Simulation summary

## (NH4)2CO3·H2O (space group #62)
r2SCAN+rVV10 results
energy separation ΔE to the next valence band: 0.00 eV

## PtTi3O (space group #63)
r²SCAN results
perceptual lightness L*: 81
CIELAB a*: 0.00
b* coordinate in CIELAB colour space: 6
C* (CIELAB color): 6

## CuPtNiHf (space group #119)
r²SCAN results
perceptual lightness L*: 78
CIELAB a*: -1
b* coordinate in CIELAB colour space: 0.00
C* (CIELAB color): 1

## IrNi3Mg2Si4 (space group #115)
r²SCAN results
abs. cross section per particle volume (small sphere in water, 400–700 nm): 16 μm²/μm³
abs. cross section per particle volume (small sphere in water, 700–1350 nm): 5.5 μm²/μm³